Pt (Fm-3m) / PBE (remark: doubtful) / near-Fermi-level density of states (DOS, window half-width ≈ 0.4 eV): 1.552 states/eV per atom